Computed values

We ran MACE-MPA-0 (machine-learned potential) on a neutral Sn-on-Pd antisite in LaPdAuSn2 (P4/nmm) (30-atom cell, from the pure elements) and found that its E_form is 1.94 eV.
We ran r2SCAN meta-GGA on Mn_Cu (8-fold site) in CuFeSb (R3m) (1 out of 8) and found that its DOS near EF (about ±0.4 eV) is 0.447 states/eV per atom, its spin polarisation in the vicinity of the Fermi level is -11.52 %, its total magnetic moment per cell is 25.08 Bohr magnetons and its max. atomic spin moment ms is 3.883 Bohr magnetons.
We ran OFR2 on neutral V_C in Ti4AuC2As (P-6m2) (cell size N_atoms = 32) and found that its DOS near EF (about ±0.4 eV) is 0.671 states/eV per atom.
We ran DFT (PBEsol) on Ba_Ta in LiNbO3-type LiTaO3 (1 out of 8) (remark: doubtful: two programs disagree under PBEsol) and found that its substitution energy E_sub is 9.70 eV.